According to r²SCAN + SOC, BaAlBrCl4 (C2/m, #12) has a SOC-induced valence-band spin splitting of 0.00 meV, a valence-band spin-splitting coefficient α of 0.00 eV Å, a spin splitting of the conduction band of 0.00 meV and a spin-splitting parameter α of the conduction band of 0.00 eV Å. At the r²SCAN + SOC level, C14H11Br2N (P2_1, #4) shows a SOC-induced valence-band spin splitting of 7 meV and a spin splitting of the conduction band of 0.00 meV. According to r²SCAN + SOC, C16H8N6 (P2_1/c, #14) has a SOC-induced valence-band spin splitting of 0.00 meV, a valence-band spin-splitting coefficient α of 0.00 eV Å, a spin splitting of the conduction band of 0.00 meV and a spin-splitting parameter α of the conduction band of 0.00 eV Å. At the r²SCAN + SOC level, TlAg2ScF6 (R-3, #148) shows a SOC-induced valence-band spin splitting of 0.00 meV, a valence-band spin-splitting coefficient α of 0.00 eV Å, a spin splitting of the conduction band of 0.00 meV and a spin-splitting parameter α of the conduction band of 0.00 eV Å. According to r²SCAN + SOC, Sr2GeS4 (Pnma, #62) has a SOC-induced valence-band spin splitting of 0.00 meV, a valence-band spin-splitting coefficient α of 0.00 eV Å, a spin splitting of the conduction band of 0.00 meV and a spin-splitting parameter α of the conduction band of 0.00 eV Å. At the r²SCAN + SOC level, Ba5Sn2As6 (Pbam, #55) shows a SOC-induced valence-band spin splitting of 0.00 meV, a valence-band spin-splitting coefficient α of 0.00 eV Å, a spin splitting of the conduction band of 0.00 meV and a spin-splitting parameter α of the conduction band of 0.00 eV Å. At the r²SCAN + SOC level, ordered K0.5Li0.5BBr4 (R-3, #148) shows a SOC-induced valence-band spin splitting of 0.00 meV, a valence-band spin-splitting coefficient α of 0.00 eV Å, a spin splitting of the conduction band of 0.00 meV and a spin-splitting parameter α of the conduction band of 0.00 eV Å. According to r²SCAN + SOC, BaTa2V2O11 (R-3m, #166) has a SOC-induced valence-band spin splitting of 0.00 meV, a valence-band spin-splitting coefficient α of 0.00 eV Å, a spin splitting of the conduction band of 0.00 meV and a spin-splitting parameter α of the conduction band of 0.00 eV Å. According to r²SCAN + SOC, ordered K0.25Na0.5Li0.25H (Cmcm, #63) has a SOC-induced valence-band spin splitting of 0.00 meV, a valence-band spin-splitting coefficient α of 0.00 eV Å, a spin splitting of the conduction band of 0.00 meV and a spin-splitting parameter α of the conduction band of 0.00 eV Å. According to r²SCAN + SOC, C12H10CuIN6 (P-1, #2) has a SOC-induced valence-band spin splitting of 0.00 meV, a valence-band spin-splitting coefficient α of 0.00 eV Å, a spin splitting of the conduction band of 0.00 meV and a spin-splitting parameter α of the conduction band of 0.00 eV Å. At the r²SCAN + SOC level, K2YNpO6 (Fm-3m) shows a SOC-induced valence-band spin splitting of 0.00 meV, a valence-band spin-splitting coefficient α of 0.00 eV Å, a spin splitting of the conduction band of 0.00 meV and a spin-splitting parameter α of the conduction band of 0.00 eV Å. At the r²SCAN + SOC level, CsLuCr2O8 (P-3m1, #164) shows a SOC-induced valence-band spin splitting of 0.00 meV, a valence-band spin-splitting coefficient α of 0.00 eV Å, a spin splitting of the conduction band of 0.00 meV and a spin-splitting parameter α of the conduction band of 0.00 eV Å. At the r²SCAN + SOC level, RbTaTeO6 (Imma, #74) shows a SOC-induced valence-band spin splitting of 0.00 meV, a valence-band spin-splitting coefficient α of 0.00 eV Å, a spin splitting of the conduction band of 0.00 meV and a spin-splitting parameter α of the conduction band of 0.00 eV Å. At the r²SCAN + SOC level, Ba2SrTi3O9 (Cmm2, #35) shows a SOC-induced valence-band spin splitting of 0.00 meV and a spin splitting of the conduction band of 0.00 meV. According to r²SCAN + SOC, IrSbS4 (C2/m, #12) has a SOC-induced valence-band spin splitting of 0.00 meV, a valence-band spin-splitting coefficient α of 0.00 eV Å, a spin splitting of the conduction band of 0.00 meV and a spin-splitting parameter α of the conduction band of 0.00 eV Å. According to r²SCAN + SOC, SnAs2Se4 (R-3m, #166) has a SOC-induced valence-band spin splitting of 0.00 meV, a valence-band spin-splitting coefficient α of 0.00 eV Å, a spin splitting of the conduction band of 0.00 meV and a spin-splitting parameter α of the conduction band of 0.00 eV Å. According to r²SCAN + SOC, CsRbSe2 (P-62m) has a SOC-induced valence-band spin splitting of 0.00 meV and a spin splitting of the conduction band of 0.00 meV. At the r²SCAN + SOC level, K2Sc2HfS6 (C2/m, #12) shows a SOC-induced valence-band spin splitting of 0.00 meV, a valence-band spin-splitting coefficient α of 0.00 eV Å, a spin splitting of the conduction band of 0.00 meV and a spin-splitting parameter α of the conduction band of 0.00 eV Å. At the r²SCAN + SOC level, NaLaIn2Cl6 (R3, #146) shows a SOC-induced valence-band spin splitting of 4 meV, a spin splitting of the conduction band of 32 meV and a spin-splitting parameter α of the conduction band of 0.22 eV Å. At the r²SCAN + SOC level, KNb3O8 (potassium triniobate) (Pmmn, #59) shows a SOC-induced valence-band spin splitting of 0.00 meV, a valence-band spin-splitting coefficient α of 0.00 eV Å, a spin splitting of the conduction band of 0.00 meV and a spin-splitting parameter α of the conduction band of 0.00 eV Å. According to r²SCAN + SOC, NaAg2YBr6 (R3, #146) has a SOC-induced valence-band spin splitting of 9 meV, a valence-band spin-splitting coefficient α of 0.06 eV Å and a spin splitting of the conduction band of 0.00 meV. According to r²SCAN + SOC, C20H13Br2P (P-1) has a SOC-induced valence-band spin splitting of 0.00 meV, a valence-band spin-splitting coefficient α of 0.00 eV Å, a spin splitting of the conduction band of 0.00 meV and a spin-splitting parameter α of the conduction band of 0.00 eV Å. According to r²SCAN + SOC, BiIn2Se4I (Pnma) has a SOC-induced valence-band spin splitting of 0.00 meV, a valence-band spin-splitting coefficient α of 0.00 eV Å, a spin splitting of the conduction band of 0.00 meV and a spin-splitting parameter α of the conduction band of 0.00 eV Å. According to r²SCAN + SOC, BaAlNbO5 (C2/c, #15) has a SOC-induced valence-band spin splitting of 0.00 meV, a valence-band spin-splitting coefficient α of 0.00 eV Å, a spin splitting of the conduction band of 0.00 meV and a spin-splitting parameter α of the conduction band of 0.00 eV Å.